Within DFT (r2SCAN), NbCa₂Li₃P₄ (P3̄m1, No. 164) is found to have a density of 2.58 g/cm³, an energy above competing phases of 19 meV/atom and a cohesive energy of 3.94 eV/atom.